Computed values

Crystal	Space group	Functional	Result
Rb2DyErSe4	P2/m	r²SCAN+rVV10	nearest-neighbour bond length d(Er–Se) 2.85 Å; nearest-neighbour bond length d(Dy–Se) 2.87 Å; nearest-neighbour bond length d(Rb–Se) 3.39 Å
orthorhombic AgSSc2	#63	DFT-r2SCAN	V/N 19 Å3/atom
orthorhombic Cl3F3N3P3	#36	r²SCAN+rVV10	mean Bader charge on phosphorus atoms 3.60 e; mean Bader charge on nitrogen atoms -2.14 e; mean Bader charge on chlorine atoms -0.63 e; mean Bader charge on fluorine atoms -0.83 e
orthorhombic Nd2PbZn5	#63	DFT-r2SCAN	EFG tensor eigenvalue V_zz for Pb -15.2 ×10²¹ V/m²; η_Q(Pb) 0.42